Simulation summary

PBEsol (partly with r2SCAN force constants) + T-matrix and Boltzmann transport gives Cu on Al's site in alpha-Al2O3 (space group R-3c) (charge -2, Cu relaxed off the site, no free-carrier scattering, averaged over directions) (remark: the same calculation in r2SCAN missed its lab check on dopants that give free carriers; the defect's scattering is probably a little low; may not be converged in the phonon mesh) a κ_L at room temperature with 1 × 10¹⁷ defects/cm³ of 36.4 W m⁻¹ K⁻¹, a k_L (300 K, defect conc. 1e18 cm⁻³) of 36.2 W m⁻¹ K⁻¹, a lattice thermal conductivity κ_l (300 K, 1e19 defects/cm³) of 34.5 W m⁻¹ K⁻¹, a lattice thermal conductivity at room temperature for a defect concentration of 1 × 10²⁰ cm⁻³ of 26.2 W m⁻¹ K⁻¹ and a phonon thermal conductivity at room temperature and a defect density of 1 × 10²¹ cm⁻³ of 12.5 W m⁻¹ K⁻¹.
RPBE ΔSCF on r2SCAN+rVV10 geometries gives a C atom (bonded to 3 H and C; C-C 1.53 Å) of intact adsorbed AlEt3 on bare Ru(0001) slab (surface coverage 0.99 nm⁻²) (remark: not checked against measurements; partly dissociated, with a bond stretched by over 18%) a core-level C 1s binding-energy shift (relative to C bonded to 3 H and C in gaseous AlEt3, after adding the adsorbate-free surface's work function) of -0.98 eV.
r2SCAN predicts that an O atom (neighbours Ga at 1.83 Å (which has 3 O), Ga at 1.85 Å (4 O), Ga at 1.85 Å (4 O); 3.69 Å from the defect) at an O vacancy holding one H (charge 0; as H on metal; the missing O was bonded to 3 Ga; nearest metals Ga at 1.7 Å, Ga at 1.8 Å, Ga at 2.4 Å, Ga at 3.0 Å and Ga at 3.2 Å) in amorphous Ga2O3 (remark: not checked against measurements; a learned potential made the glass; this form is never the stable one in HSE06) has a ¹⁷O isotropic hyperfine coupling constant of -51.8 MHz, a smallest-magnitude ¹⁷O A-tensor principal component of -35.5 MHz, an intermediate-magnitude principal value of the ¹⁷O hyperfine tensor of -35.8 MHz and a largest-magnitude principal value of the ¹⁷O hyperfine tensor of -84.0 MHz.
scalar-relativistic r2SCAN gives a pair of neutral Li and Pt atoms in vacuum (CM-frame energies, classical scattering off the repulsive wall of the lowest electronic state found) (remark: not checked against measurements) a transport cross-section σ_tr at E = 100 eV of 2.08 Å², a transport cross-section σ_tr at E = 300 eV of 1.16 Å², a transport cross-section σ_tr at E = 1000 eV of 0.533 Å² and a transport cross-section σ_tr at E = 3000 eV of 0.227 Å².
HISS gives a Ga dangling bond (backed by two As and one O) near the interface of Al2O3 on cation-terminated In0.5Ga0.5As(001) (0.5 Å into the In0.5Ga0.5As from interface 2, the lower cation-terminated (001) face of In0.5Ga0.5As against Al2O3, total charge 0, reaction: Ga-H + H′2 → Ga-H′ + HH′) (remark: one path at one site in one model; not checked against measurements) a transition state (TS) energy with the non-interacting neutral passivated defect and H2 gas molecule as the reference of 1.09 eV and a ΔE of the final state (reference: passivated site alone at q = 0 and free H2) of 0.21 eV.
LC-ωPBE-D3(BJ)/SMD//B3LYP-D4 predicts that the Si–C bond-breaking reaction between H2O and the organosilicate low-k model compound Si(CH3)3-CH3 in the aqueous phase (3 further explicit waters, in pure water, dissociative path) (remark: this method missed its lab check) has a G(reactant complex) − G(separated reactants) at 25 °C of 21.4 kJ/mol, a Gibbs energy of the first transition state relative to the separated reactants (Si-C breaks and H transfer, 25 °C) of 219.4 kJ/mol, a G_rel of the intermediate (bond cleaved without replacement, T = 25 °C, isolated reactants as zero) of 212.4 kJ/mol and a G(product complex) − G(separated reactants) at 25 °C of -71.6 kJ/mol.
RPBE//rev-vdW-DF2 gives the reaction CH2NC(CH3)NC* + O* → CHNC(CH3)NC* + OH* on Co(0001) (remark: not checked against measurements) a ΔE of reaction with adsorbates at infinite separation of -0.01 eV.
one-shot HSE06 on r2SCAN+rVV10 orbitals and geometries gives a free-standing (210) film of 26 cation layers cut from rock salt (Fm-3m) MgO (bare) (remark: not checked against measurements; the k-mesh can miss a band edge) an ionization energy averaged over both surfaces of 6.41 eV, an electron affinity averaged over both surfaces of 1.63 eV and a calculated band-gap energy (counting any surface states) of 4.8 eV.
rev-vdW-DF2//r2SCAN+rVV10 predicts that the reaction OH(surface) + 1/2 Br2(g) → Br(surface) + 1/2 O2(g) + 1/2 H2(g) on hydroxylated wurtzite ZnO(0001) with 5.6 bridging OH per nm², after replacing 0.9 OH per nm² by Br (surface area of 1.08 nm² per cell) (remark: not checked against measurements; a rebuilt layer, which a real surface needn't reach; the polar slab has an unscreened field) has a mean ΔE_rxn from zero up to this coverage of 0.62 eV.
PBEsol gives CdHfO3 perovskite (fully relaxed, space group R3c, pseudocubic a ≤ b ≤ c, single-domain response at constant strain, 0 K) (remark: not checked against measurements) an effective k value along c over ±1 MV/cm of 25.6, an induced dipole moment per unit volume at 1 MV/cm along +c or −c, whichever is dielectrically stiffer of 2.15 μC cm⁻², a stored energy density U for a 1 MV/cm field in the less polarizable sense of the c axis of 1.07 J/cm³, an electric polarisation induced by a 1 MV/cm field in the more polarisable sense of the c axis of 2.22 μC cm⁻² and a c-axis energy storage density (ESD) at 1 MV/cm for the softer polarity of 1.12 J/cm³.
r2SCAN+rVV10 predicts that one Ne atom in amorphous SiBCN network in which 8% of the atoms are hydrogen (simulation cell Si28B24N54C8H10) (bottleneck in one cell, ring of 3 Si + 4 B + 1 C + 6 N, center 1.41 Å from the closest atom of the pristine glass, closest contact d(Ne–H) = 1.88 Å) (remark: not checked against measurements; the glass is a bond-switching model) has an E_TS − E_gas for permeation (TS: highest point of the easiest path through the glass, gas: free-gas reference state) of 0.77 eV, an activation energy for diffusion, from the most stable site to the top of the easiest path through the glass of 0.93 eV and a zero-point vibrational energy correction to the permeation barrier height of 0.03 eV.
r2SCAN+rVV10 gives the reaction N-H* + Ru(EtCp)2 → N-Ru(EtCp)* + EtCpH (Ru(EtCp)2 = bis(ethylcyclopentadienyl)ruthenium) at a full inhibitor layer of CF3COOH (bound by CF3COOH + NH2* → C2O2F3* + NH3; 3.4 per nm²) on a-Si3N4 surface bearing 4.3 NH2 groups and 4.3 NH groups per nm² (A = 1.16 nm² per cell) (remark: not checked against measurements; its edge-sharing tetrahedra may be unusually reactive; one patch of a glass that a learned potential made; the slab has a lower form) an apparent activation energy relative to the separated reactants of 3.25 eV, a ΔE‡ (from the adsorbed state) of 4.04 eV, a ΔE_TS, inhibited minus uninhibited surface, each at its best site of 1.64 eV, a reaction energy from the separated reactants to the adsorbed products of 2.13 eV and a reaction energy between isolated reactants and isolated products of 2.47 eV.
r2SCAN predicts that Fd-3m Ge_(1−x)Ga_x with x = 1.56% (6.8×10²⁰ substitutional Ga atoms per cm³) (neutral dopants in a periodic supercell, undoped r2SCAN lattice parameters, without SOC, CBM taken at L) (remark: the same calculation in HSE06 missed its lab check) has a blue shift of the absorption edge of 0.607 eV, a hole optical effective mass of 0.287 m0 and an unscreened plasma energy ħω_p of 1.81 eV.
DD-r2SCAN predicts that a Pt atom occupying a Hf lattice site in hafnium zirconium oxide HfZrO4 (space group Pc, No. 7) (N↑ − N↓ equivalent to 0 μB at q = -2 and 1 μB at q = -3, higher-lying local minimum at q = -2) (remark: it has rearranged away from the named sites; one charge is never the lowest (negative U); from an extrapolated curve; such barriers missed their lab check, and real ones can be far lower) has a classical electron capture barrier at charge -2 from the configuration coordinate diagram of 0.00 eV.
r2SCAN predicts that a free-standing (110) nanofilm (thickness 0.45 nm) of tungsten silicide WSi2 (space group I4/mmm, No. 139) (2-monolayer film, J ∥ [1-10], 300 K) (remark: not checked against measurements) has a width-normalised Sharvin conductance G_Sh/W of 4.39 G₀/nm, a ballistic conductance per unit area of 0.748 ×10¹⁵ S/m², a ballistic conductance per area normalized to the bulk value of 5.71 and a conductivity ratio σ/σ_bulk assuming equal, constant relaxation times of 2.81.
r2SCAN+rVV10 predicts that an Sc_Al–Sc_Al complex at the 180° (10-10) DW in wurtzite-phase AlN (zigzag-type IDB*, q = 0, defect coordinates (0.333, 0.667, 0) and (-0.667, -0.333, 0) referred to the non-polar parent structure, defect coverage of one per 185 Å² of wall, planar wall displacement) (remark: not checked against measurements) has an overall migration barrier of the domain wall past the defect in the easier direction of 6.108 eV, a highest overall energy barrier for domain-wall motion past the defect in the harder direction of 6.110 eV and a clean-wall barrier for an equal wall area of 6.034 eV.
r2SCAN+rVV10 gives Si(111), with one H on each top Si atom, after adsorbing 5.2 HF per nm² (1.15 nm² cell) (remark: a rebuilt layer, which a real surface needn't reach; from a provisional projection) a H-Si ICOHP (avg.), added H attached to 1 Si of -6.11 eV and a mean ICOBI per H–Si bond, added H with 1 Si neighbors of 0.94.
transition-state theory on r2SCAN+rVV10 predicts that the reaction Ru(EtCp)(dmpd) → Ru(dmpd)* + EtCp* (Ru(EtCp)(dmpd) = (2,4-dimethylpentadienyl)(ethylcyclopentadienyl)ruthenium) on bare W(110) (1.13 nm² cell, gas at 10 Pa) (remark: this method missed its lab check on sticking probabilities; a higher saddle may lie on the way; crowded by its periodic images; the saddle may be that of another motion) has a lg(k_rev/s⁻¹), T = 250 °C of -3.1 and a log10 of the reactive sticking probability at 250 °C of 0.0.
r2SCAN ΔSCF on r2SCAN+rVV10 geometries predicts that a surface Ru atom (bonded to 6 Al and 4 Ru, and to N of the adsorbate; 0.1 Å above the adsorbate-free surface's top heavy atom) beside reacted Sn(NMe2)4 (split into C6H18N3Sn (on Al and Ru) and C2H6N (on Al and Ru)) on bare RuAl(110) (coverage 1.00 per nm²) (remark: its lab check passed, but had no case like this; other products may be lower) has a ΔE_B(Ru 3d5/2) relative to the substrate line of 0.06 eV, a Ru 3d5/2 XPS shift due to initial-state effects, measured from the substrate's own peak of 0.19 eV and a final-state (screening) contribution to the Ru 3d5/2 binding energy shift from the substrate line of -0.13 eV.
r2SCAN predicts that the complex formed by a Li atom occupying a Zn lattice site and an O monovacancy in indium gallium zinc oxide InGaZnO4 (space group P2/m, No. 10) (Ga and Zn arranged in rows, -1 charge state, oxygen site surrounded by 1 Zn at 1.98 Å and 3 In at 2.15–2.17 Å) (remark: such values missed their lab check, which had only other elements) has an initial-state In 3d core-level binding energy shift relative to the pristine crystal for an atom 2.7 Å from the defect center of 0.01 eV, an initial-state In 3d BE shift vs. the perfect crystal (avg. of 2 atoms, 2.8 Å from defect center) of 0.04 eV, an initial-state Zn 2p BE shift vs. the perfect crystal (avg. of 2 atoms, 3.4 Å from defect center) of -0.32 eV, an initial-state Ga 2p BE shift vs. the perfect crystal (avg. of 2 atoms, 3.4 Å from defect center) of -0.35 eV, an initial-state Ga 2p BE shift vs. the perfect crystal (avg. of 2 atoms, 3.8 Å from defect center) of -0.35 eV and an initial-state Zn 2p core-level binding energy shift relative to the pristine crystal for an atom 3.9 Å from the defect center of -0.29 eV.
r2SCAN with half a core hole gives an O atom (neighbours Ga at 1.82 Å (which has 4 O), In at 2.19 Å (6 O), In at 2.34 Å (6 O), In at 2.35 Å (5 O)) in a-In–Ga–Zn–O with cation ratio In:Ga:Zn = 2:1:1 (defect-free, melt-quenched sample 4, broadened by 1 eV, energy scale aligned to the experimental peak of ZnO) (remark: such values missed their lab check; a learned potential made the glass) an O K-edge onset energy (σ = 0.25 Mb) of 531.96 eV, an E_centroid (O K-edge XAS, 528–548 eV) of 538.80 eV, an energy of the 1st of 2 peaks in the oxygen K-edge X-ray absorption spectrum of 535.3 eV and a position of the 2nd of 2 oxygen K-edge absorption peaks of 540.9 eV.
rev-vdW-DF2 predicts that the Al-terminated γ-TiAl(110) surface with one topmost-layer Al atom replaced by C (indexed on the four-atom unit cell, C moves off-site on relaxation) (remark: this method missed its lab check on pure metals) has a substitution energy E_subst with CH4 gas minus 2 H2 as the C source and solid Al as the Al sink of 2.27 eV and a segregation energy E_seg with respect to the same type of site at a depth of 5.5 Å (negative if this site is favoured) of -0.78 eV.
r2SCAN+rVV10//rev-vdW-DF2 predicts that the reaction Mo((CH3)3CNH2)N* → MoN* + (CH3)3CNH2* on Mo/N-terminated β-Mo2N(001) (remark: the same calculation in rev-vdW-DF2 missed its lab check; the saddle has no imaginary mode on a rigid slab; an earlier saddle may be higher; the saddle is mainly another motion than the bond's breaking) has an E_TS − E_IS, with the adsorbed reactant as initial state of 0.46 eV.
transition-state theory on optB88-vdW//r2SCAN+rVV10 predicts that the reaction C3H9Si* + H2 → C3H10Si + H* at a full inhibitor layer of (dimethylamino)trimethylsilane (bound by SiMe3(NMe2) → SiC3H9* + C2H6N*; 1.3 per nm²) on pristine C54-TiSi2(001) (in-plane cell area 1.57 nm², pressure of the gas 10 Pa) (remark: r2SCAN+rVV10 missed its lab check on layers' densities and losses; a higher saddle may lie on the way; the slab has a lower form) has a log10 of the reactive sticking probability at 250 °C of -5.9.